Formula; Space group; System; Functional; Calculated E_g [eV]
ScPt₂Zn₃; P6/mmm, hexagonal; -0.5% biaxial strain in the (0001) plane; HSE06 hybrid DFT; 0.00
CaPdAlSi2; I-4m2; -; r2SCAN+rVV10; 0.00
TiNi₂Pb; Fm3̄m, cubic; -; HSE06 hybrid DFT; 0.00
HfZr₃Pd₈; Immm, orthorhombic; -; OFR2; 0.00
TaMoSe₂Te₂; P3m1, trigonal; +1.6% biaxial strain in the (0001) plane, other dimensions held; HSE06 hybrid DFT; 0.00
Ba2PdCuAl6; R-3m; -; HISS; 0.00
TiMoSi₃C₅; P3m1, trigonal; +1% biaxial strain in the (0001) plane; HSE06 hybrid DFT; 0.00
Ta₂V₃Mn; R3̄m, rhombohedral; on the lattice of Zr2V3Mn; r2SCAN+rVV10; 0.00